DFT (r2SCAN) run on tetragonal La3Rh2C2N3 in I4/mmm finished: energy of formation = -0.9 eV/atom
DFT (r2SCAN) run on cubic IrBaGe in P213 finished: energy of formation = -0.7 eV/atom
r2SCAN+rVV10 run on triclinic H3O5Re in P-1 finished: energy of formation = -1.4 eV/atom
DFT (r2SCAN) run on tetragonal Al6ZnLa in P4/mmm finished: energy of formation = -0.2 eV/atom
DFT (r2SCAN) run on orthorhombic SnTi3H2 in Ama2 finished: energy of formation = -0.5 eV/atom
DFT (r2SCAN) run on orthorhombic AuCu5Y6 in Cmmm finished: energy of formation = -0.3 eV/atom
DFT (r2SCAN) run on tetragonal Al5CuMo2 in P4/mmm finished: energy of formation = -0.3 eV/atom
DFT (r2SCAN) run on La2Co2SiC in Immm finished: energy of formation = -0.4 eV/atom
r2SCAN+rVV10 run on trigonal NaKFrSb in P-3m1 finished: energy of formation = -0.5 eV/atom
r2SCAN+rVV10 run on monoclinic SnPb3Ca2Te6 in C2/m finished: energy of formation = -0.9 eV/atom
DFT (r2SCAN) run on SrAgBiF6 in P42nm finished: energy of formation = -2.7 eV/atom
DFT (r2SCAN) run on orthorhombic Zn4RhBa in Pmma finished: energy of formation = -0.3 eV/atom
r2SCAN+rVV10 run on triclinic C15H7NO3S in P-1 finished: energy of formation = 0.0 eV/atom
r2SCAN+rVV10 run on triclinic C8H16Cl3N4S2Sb in P-1 finished: energy of formation = -0.3 eV/atom
DFT (r2SCAN) run on monoclinic Rh2Mg3Y4 in P2/m finished: energy of formation = -0.5 eV/atom
DFT (r2SCAN) run on monoclinic AuPdTeO6 in C2/c finished: energy of formation = -0.6 eV/atom